{"formula": "wurtzite cadmium(II) selenide", "sg": "P6_3mc", "case": "Ru dopant on a Cd site", "xc": "r2SCAN+rVV10", "minimum Ru–Se interatomic distance in charge state +1 [angstrom]": 2.41, "displacement of Ru from the lattice site in charge state +1 [angstrom]": 0.10}
{"formula": "zinc blende ZnSe", "sg": "F-43m", "case": "Ru dopant on a Zn site", "xc": "hybrid DFT (HSE06)", "minimum Ru–Se interatomic distance in charge state +2 [angstrom]": 2.36, "displacement of Ru from the lattice site in charge state +2 [angstrom]": 0.07, "minimum Ru–Se interatomic distance in charge state +1 [angstrom]": 2.40, "displacement of Ru from the lattice site in charge state +1 [angstrom]": 0.09, "minimum Ru–Se interatomic distance in charge state 0 [angstrom]": 2.42, "displacement of Ru from the lattice site in charge state 0 [angstrom]": 0.01}